CHGNet 0.3.0 (machine-learned potential) gives MoNbO5 [Amm2, #38] a minimum optical phonon frequency ω_min at the Γ point (imaginary modes negative) of -62.10 cm-1.
SevenNet-l3i5 (machine-learned potential) predicts that YBaO3 [Imma, #74] has a minimum optical phonon frequency ω_min at the Γ point (imaginary modes negative) of 51.78 cm-1.
MACE-MPA-0 (machine-learned potential) gives PbCd3Se2Te2 [Cm] a minimum optical phonon frequency ω_min at the Γ point (imaginary modes negative) of 16.80 cm-1.
DFT (PBEsol) gives a two-dimensional crystal of Bi2Te2Se (strained -0.8% along both in-plane axes) a minimum optical phonon frequency ω_min at the Γ point (imaginary modes negative) of 39.65 cm-1.
In the lab, unstrained GaS (P63/mmc) shows a refractive index of 2.715 (at 633 nm). In the lab, unstrained GaS (hexagonal, P63/mmc) shows an electronic permittivity of 5.3 (along c). PBE+D3(BJ) predicts that GaS [P6_3mc, #186] (applied [1-100]–[11-20] shear of +2.25%) has a minimum optical phonon frequency ω_min at the Γ point (imaginary modes negative) of 15.21 cm-1, a mean clamped-ion dielectric constant of 6.540 and a mean long-wavelength refractive index of 2.557.
MACE-MPA-0 (machine-learned potential) gives Ga2NP [P3m1, #156] a minimum optical phonon frequency ω_min at the Γ point (imaginary modes negative) of 89.59 cm-1.
PET-OMat-S (machine-learned potential) predicts that Ag2Ca2CTe [P-6m2, #187] has a minimum optical phonon frequency ω_min at the Γ point (imaginary modes negative) of -84.84 cm-1.
optB88-vdW predicts that MoWS4 [P-6m2] has a minimum optical phonon frequency ω_min at the Γ point (imaginary modes negative) of 28.60 cm-1.
rigid-ion Morse (force field) gives CaSrSn2O6 [Fm-3m] a minimum optical phonon frequency ω_min at the Γ point (imaginary modes negative) of -165.3 cm-1.
PET-MAD-S 1.6 (machine-learned potential) predicts that Rb5Cl4I [P4/mmm, #123] has a minimum optical phonon frequency ω_min at the Γ point (imaginary modes negative) of -41.51 cm-1.
r²SCAN+D3(BJ) predicts that zinc-blende AlP [F-43m] (-1.5% uniaxial strain along [110]) has a minimum optical phonon frequency ω_min at the Γ point (imaginary modes negative) of 446.3 cm-1.
PET-OMAD-S (machine-learned potential) predicts that HgAg2 [P6_3/mmc, #194] has a minimum optical phonon frequency ω_min at the Γ point (imaginary modes negative) of -26.41 cm-1.
rigid-ion Morse (force field) gives ZnMgO2 [R-3m, #166] ((0001)-plane biaxial strain: +2.4%) a minimum optical phonon frequency ω_min at the Γ point (imaginary modes negative) of 177.0 cm-1.
DFT (PBEsol) predicts that marcasite-type OsP2 [Pnnm] (+2% uniaxial strain along [100], other dimensions held) has a minimum optical phonon frequency ω_min at the Γ point (imaginary modes negative) of 151.0 cm-1.
PET-MAD-S 1.6 (machine-learned potential) predicts that WTiCAl [R3m] has a minimum optical phonon frequency ω_min at the Γ point (imaginary modes negative) of 159.5 cm-1.
DFT (PBE) gives AlGaN2 [R3m, #160] ((0001)-plane biaxial strain: +2%) a minimum optical phonon frequency ω_min at the Γ point (imaginary modes negative) of 179.9 cm-1.
r2SCAN meta-GGA predicts that Al2NiTa [I4/mmm, #139] has a minimum optical phonon frequency ω_min at the Γ point (imaginary modes negative) of 120.1 cm-1.
DFT (PBEsol) gives marcasite-type RuSb2 [Pnnm, #58] (+1.5% biaxial (100) strain at constant perpendicular cell length) a minimum optical phonon frequency ω_min at the Γ point (imaginary modes negative) of 87.79 cm-1.
DFT (PBEsol) predicts that SnGe2SiO8 [P2/m, #10] ((001)-plane biaxial strain: +1%) has a minimum optical phonon frequency ω_min at the Γ point (imaginary modes negative) of 142.5 cm-1, a mean clamped-ion dielectric constant of 4.316 and a mean long-wavelength refractive index of 2.078.
DFT-LDA gives SnGeSi6 [P-42m, #111] a minimum optical phonon frequency ω_min at the Γ point (imaginary modes negative) of 76.76 cm-1.
MACE-MPA-0 (machine-learned potential) predicts that Cu7InO4 [C2/m, #12] has a minimum optical phonon frequency ω_min at the Γ point (imaginary modes negative) of 36.89 cm-1.
DFT (PBEsol) predicts that NaMgAs [P4/nmm] has a minimum optical phonon frequency ω_min at the Γ point (imaginary modes negative) of 89.50 cm-1.
RPBE gives Pt3W [I4/mmm, #139] a minimum optical phonon frequency ω_min at the Γ point (imaginary modes negative) of 90.95 cm-1.
SCAN predicts that a two-dimensional crystal of GaInSSe has a minimum optical phonon frequency ω_min at the Γ point (imaginary modes negative) of 53.23 cm-1.
DFT (PBE) gives AlGa2P3 [I-4m2, #119] a minimum optical phonon frequency ω_min at the Γ point (imaginary modes negative) of 96.42 cm-1.
MACE-MPA-0 (machine-learned potential) gives LuLaO3 [P3m1, #156] a minimum optical phonon frequency ω_min at the Γ point (imaginary modes negative) of 81.33 cm-1.
PET-OMat-S (machine-learned potential) gives rhombohedral Sb [R-3m] (+1.5% uniaxial strain along [0001]) a minimum optical phonon frequency ω_min at the Γ point (imaginary modes negative) of 119.3 cm-1.
DFT (PBE) gives GeSiO4 [I-4, #82] (same cell size and shape as SnSiO4) a minimum optical phonon frequency ω_min at the Γ point (imaginary modes negative) of 103.9 cm-1.
PET-OMat-S (machine-learned potential) gives AlTiC2 [P4/mmm, #123] a minimum optical phonon frequency ω_min at the Γ point (imaginary modes negative) of 226.9 cm-1.
PET-OMAD-S (machine-learned potential) gives Cu2O [R-3m, #166] a minimum optical phonon frequency ω_min at the Γ point (imaginary modes negative) of 91.15 cm-1.
PET-MAD-S 1.6 (machine-learned potential) predicts that Hg2GaK [F-43m, #216] has a minimum optical phonon frequency ω_min at the Γ point (imaginary modes negative) of 49.62 cm-1.
DFT (PBE) predicts that Pb2SeTe [P-4m2, #115] has a minimum optical phonon frequency ω_min at the Γ point (imaginary modes negative) of 14.84 cm-1.